Simulation summary

Within PBEsol + non-self-consistent spin-orbit coupling on rescaled r²SCAN geometries, a freestanding 0.9 nm (010) film of PtSi (space group Pnma) (5 atomic layers thick, [100] transport direction, T = 300 K) (remark: not checked against measurements) is found to have a ballistic conductance normalised to width of 4.66 G₀/nm, a Sharvin conductance per unit area of 0.401 ×10¹⁵ S/m², a conductance per unit cross section relative to bulk in the ballistic limit of 0.890 and a relative conductivity σ/σ_bulk (constant-τ approximation, same τ for both) of 0.569.

A freestanding 5.06 nm (110) film of Cu (space group Fm3̄m) (40 atomic layers thick, [11̄0] transport direction, T = 300 K) was studied in PBEsol on rescaled r²SCAN geometries (remark: not checked against measurements), where its Sharvin conductance per unit width with E_F shifted by -0.2 eV equals 74.6 G₀/nm, its Sharvin conductance per unit width with E_F shifted by -0.1 eV equals 75.2 G₀/nm, its Sharvin conductance per unit width with E_F shifted by +0.1 eV equals 75.2 G₀/nm and its Sharvin conductance per unit width with E_F shifted by +0.2 eV equals 75.8 G₀/nm.

A freestanding 3.07 nm (111) film of CoSi₂ (space group Fm3̄m) (30 atomic layers, Si termination top and bottom, bulk-truncated d_12(Si–Co) = 0.77 Å, ordered N adatoms (8.2 nm⁻²) on the top face only, 300 K, I ∥ [101̄]) was studied in RPBE on rescaled r²SCAN geometries (remark: not checked against measurements), where its ballistic conductance normalised to width equals 27.1 G₀/nm, its Sharvin conductance per unit area equals 0.676 ×10¹⁵ S/m², its conductance per unit cross section relative to bulk in the ballistic limit equals 0.863, its relative conductivity σ/σ_bulk (constant-τ approximation, same τ for both) equals 0.659 and its G_bal/G_bal,clean along the same crystal direction equals 0.922.

A freestanding 0.62 nm (100) film of Au (space group Fm3̄m) (3 atomic layers thick, [001] transport direction, T = 300 K) was studied in PBEsol + non-self-consistent spin-orbit coupling on rescaled r²SCAN geometries (remark: not checked against measurements), where its ballistic conductance normalised to width equals 7.80 G₀/nm, its Sharvin conductance per unit area equals 0.987 ×10¹⁵ S/m², its conductance per unit cross section relative to bulk in the ballistic limit equals 1.12 and its relative conductivity σ/σ_bulk (constant-τ approximation, same τ for both) equals 1.08.

Within RPBE on rescaled r²SCAN geometries, a freestanding 1.81 nm (110) film of MoSi₂ (space group I4/mmm) (8 atomic planes, ordered array of 5.6 O adatoms per nm² on the upper surface, at 300 K, current flow in the [11̄1̄] direction) (remark: not checked against measurements) is found to have a ballistic conductance normalised to width of 5.45 G₀/nm, a Sharvin conductance per unit area of 0.231 ×10¹⁵ S/m², a conductance per unit cross section relative to bulk in the ballistic limit of 1.59, a relative conductivity σ/σ_bulk (constant-τ approximation, same τ for both) of 0.887 and a G_bal/G_bal,clean along the same crystal direction of 0.794.

A freestanding 0.56 nm (001) film of NiSi (space group Pnma) (8 atomic planes, Si termination top and bottom, bulk-truncated d_12(Si–Ni) = 0.59 Å, 300 K, I ∥ [100]) was studied in r2SCAN meta-GGA (remark: not checked against measurements; a slightly lower magnetic state may exist), where its ballistic conductance normalised to width equals 4.93 G₀/nm, its Sharvin conductance per unit area equals 0.686 ×10¹⁵ S/m², its conductance per unit cross section relative to bulk in the ballistic limit equals 1.06 and its relative conductivity σ/σ_bulk (constant-τ approximation, same τ for both) equals 0.599.

A freestanding 3.07 nm (111) film of Al₃Sc (space group Pm3̄m) (13 atomic planes, ordered array of 3.5 H adatoms per nm² on the upper surface, at 300 K, current flow in the [12̄1] direction) was studied in RPBE on rescaled r²SCAN geometries (remark: not checked against measurements), where its ballistic conductance normalised to width equals 14.1 G₀/nm, its Sharvin conductance per unit area equals 0.351 ×10¹⁵ S/m², its conductance per unit cross section relative to bulk in the ballistic limit equals 0.631, its relative conductivity σ/σ_bulk (constant-τ approximation, same τ for both) equals 0.450 and its G_bal/G_bal,clean along the same crystal direction equals 0.961.

A freestanding 0.8 nm (0001) film of MoP (space group P6̄m2) (thickness 5 atomic layers, two Mo-terminated surfaces, plus an ordered top-side F adlayer, areal density 5.5 at./nm², T = 300 K, I ∥ [11̄00]) was studied in PBEsol on rescaled r²SCAN geometries (remark: not checked against measurements), where its Sharvin conductance per unit width with E_F shifted by -0.2 eV equals 8.77 G₀/nm, its Sharvin conductance per unit width with E_F shifted by -0.1 eV equals 7.58 G₀/nm, its Sharvin conductance per unit width with E_F shifted by +0.1 eV equals 6.52 G₀/nm and its Sharvin conductance per unit width with E_F shifted by +0.2 eV equals 5.97 G₀/nm.

A free-standing 1.07 nm thick (001) film of TiSi2 (space group Fddd) (with a the shortest axis and c the longest, 5 atomic layers, 300 K, current along [1-10]) was studied in r2SCAN meta-GGA (remark: not checked against measurements; magnetic here, unlike the bulk, perhaps spuriously; functionals differ widely on its moments), where its ballistic conductance normalised to width equals 4.79 G₀/nm, its Sharvin conductance per unit area equals 0.349 ×10¹⁵ S/m², its conductance per unit cross section relative to bulk in the ballistic limit equals 0.560, its relative conductivity σ/σ_bulk (constant-τ approximation, same τ for both) equals 0.329 and its G↑/(G↑ + G↓) in the ballistic limit (↑ = majority spin) equals 61 %.

Within RPBE on rescaled r²SCAN geometries, a free-standing 0.76 nm thick (110) film of NiSi2 (space group Fm-3m) (4 atomic layers, 300 K, current along [001]) (remark: not checked against measurements) is found to have a Sharvin conductance per unit width with E_F shifted by -0.2 eV of 3.48 G₀/nm, a Sharvin conductance per unit width with E_F shifted by -0.1 eV of 3.81 G₀/nm, a Sharvin conductance per unit width with E_F shifted by +0.1 eV of 6.22 G₀/nm and a Sharvin conductance per unit width with E_F shifted by +0.2 eV of 6.60 G₀/nm.

A freestanding 0.4 nm (111) film of Co (space group Fm3̄m) (2 atomic layers thick, [12̄1] transport direction, T = 300 K) was studied in r²SCAN on rescaled PBEsol geometries (remark: not checked against measurements), where its Sharvin conductance per unit width with E_F shifted by -0.2 eV equals 5.68 G₀/nm, its Sharvin conductance per unit width with E_F shifted by -0.1 eV equals 5.55 G₀/nm, its Sharvin conductance per unit width with E_F shifted by +0.1 eV equals 5.15 G₀/nm and its Sharvin conductance per unit width with E_F shifted by +0.2 eV equals 5.26 G₀/nm.

Within r2SCAN meta-GGA, a free-standing 2.24 nm thick (110) film of W (space group Im-3m) (10 atomic layers, 300 K, current along [001]) (remark: not checked against measurements) is found to have a Sharvin conductance per unit width with E_F shifted by -0.2 eV of 27.6 G₀/nm, a Sharvin conductance per unit width with E_F shifted by -0.1 eV of 27.8 G₀/nm, a Sharvin conductance per unit width with E_F shifted by +0.1 eV of 30.8 G₀/nm and a Sharvin conductance per unit width with E_F shifted by +0.2 eV of 32.5 G₀/nm.

Within r2SCAN meta-GGA, a free-standing 0.23 nm thick (111) film of Al (space group Fm-3m) (1 atomic layer, 300 K, current along [10-1]) (remark: not checked against measurements) is found to have a ballistic conductance normalised to width of 6.46 G₀/nm, a Sharvin conductance per unit area of 2.17 ×10¹⁵ S/m², a conductance per unit cross section relative to bulk in the ballistic limit of 1.58 and a relative conductivity σ/σ_bulk (constant-τ approximation, same τ for both) of 1.42.

A freestanding 1.86 nm (100) film of NiAl (space group Pm3̄m) (13-atomic-layer slab, Al termination on both surfaces, 300 K, current ∥ [010]) was studied in r2SCAN meta-GGA (remark: not checked against measurements), where its ballistic conductance normalised to width equals 23.2 G₀/nm, its Sharvin conductance per unit area equals 0.965 ×10¹⁵ S/m², its conductance per unit cross section relative to bulk in the ballistic limit equals 0.977 and its relative conductivity σ/σ_bulk (constant-τ approximation, same τ for both) equals 0.939.

A freestanding 2.95 nm (110) film of RuAl (space group Pm3̄m) (14 atomic planes, ordered array of 7.9 H adatoms per nm² on the upper surface, at 300 K, current flow in the [001] direction) was studied in PBEsol on rescaled r²SCAN geometries (remark: not checked against measurements; a slightly lower magnetic state may exist), where its ballistic conductance normalised to width equals 43.9 G₀/nm, its Sharvin conductance per unit area equals 1.15 ×10¹⁵ S/m², its conductance per unit cross section relative to bulk in the ballistic limit equals 0.901 and its relative conductivity σ/σ_bulk (constant-τ approximation, same τ for both) equals 0.761.

Within PBEsol on rescaled r²SCAN geometries, a freestanding 0.67 nm (110) film of Mo (space group Im3̄m) (3 atomic planes, ordered array of 7.1 H adatoms per nm² on the upper surface, at 300 K, current flow in the [001] direction) (remark: not checked against measurements) is found to have a ballistic conductance normalised to width of 10.8 G₀/nm, a Sharvin conductance per unit area of 1.27 ×10¹⁵ S/m², a conductance per unit cross section relative to bulk in the ballistic limit of 0.965, a relative conductivity σ/σ_bulk (constant-τ approximation, same τ for both) of 0.642 and a G_bal/G_bal,clean along the same crystal direction of 0.816.